Crystal, System, Theory, Remark, Stable defect charge q over the entire band gap of bixbyite-type In2O3 [e]
O vacancy with one extra F atom near the interface between (001)-oriented bixbyite In2O3 and an amorphous Al2O3 overlayer, "0.0 Å deep in bixbyite-phase In2O3, relative to interface 1", HSE06, one site in one model; shallow levels aren't counted, 1